Calculated properties

AlTe [R-3m] | G0W0 with spin-orbit coupling | calculated energy gap 1.6 eV
Rb2O2 [Immm] | a model fitted to full electron-phonon transport (PBEsol, on bands fitted to HSE06's) | maximum n-type power factor (direction-averaged, from a model fitted to full matrix elements) 2.4 μW/(cm K²)
W2Fe3P [P6_3/mmc] | DFT-PBEsol | shear modulus of elasticity 111 GPa | modulus of elasticity in tension 295 GPa
V4C3 [Cmmm] | anisotropic Eliashberg theory in r²SCAN | Tc (anisotropic Eliashberg, r2SCAN, any SOC correction included) 3.1 K